First-principles data

wurtzite AlN with 16.7% Zn and 16.7% Si on the cation sublattice, (0001) film, +2% biaxial strain, one Al32Zn8Si8N48 SQS by r2SCAN+rVV10 → density 3.697 g/cm³, effective polar phonon frequency (perpendicular to c) 600 cm-1, effective polar phonon frequency (along c) 579 cm-1
Sr3Ti2O7 member of the Ruddlesden-Popper homologous series, (001) film at +2% biaxial strain, space group Fmm2, the ideal Ruddlesden-Popper cell's axes a ≤ b by r2SCAN+rVV10 (remark: not checked against measurements; functionals give different space groups) → mean polar displacement of Ti along a 0.071 Å, mean polar displacement of Ti along b 0.071 Å, mean polar displacement of Ti along c 0.000 Å
reaction RuCp2(g) → Ru(s) + 5 C2H2(g) by r2SCAN+rVV10//rev-vdW-DF2 (remark: this method missed its lab check, putting depositions too far uphill) → electronic reaction energy 11.19 eV, reaction free energy with each gas at 1 bar (200 °C) 7.36 eV, reaction free energy with each gas at 1 bar (300 °C) 6.65 eV, reaction free energy with each gas at 1 bar (400 °C) 5.94 eV
amorphous indium gallium zinc oxide with an atomic ratio of In:Ga:Zn = 1:2:1, O atom (bonded to 2 Ga and 2 Zn; 3.75 Å from the defect) at interstitial H (charge +1; as a hydroxyl; nearest metals Ga at 2.4 Å, Ga at 2.4 Å, Ga at 2.7 Å, Ga at 2.8 Å and Ga at 3.2 Å) by r2SCAN (remark: such values missed their lab check; a learned potential made the glass; includes a lasting rearrangement of the glass) → quadrupole coupling C_Q of ¹⁷O 4.00 MHz, field-gradient asymmetry η 0.62